DFT results

According to HISS, a (1 0 0)-oriented Mg$_{4}$Ag$_{3}$ surface (space group I4/mmm) (6.6 Å film) has an average DOS within approximately ±0.2 eV of the Fermi level of 0.225 states/eV per atom.
At the SevenNet-0 (machine-learned potential) level, a neutral scandium vacancy (next to 4 Cu and 8 Sc) in Sc$_{5}$Cu$_{2}$ (space group C2/c) (28-atom cell, Sc-rich) shows a formation enthalpy of 0.6 eV.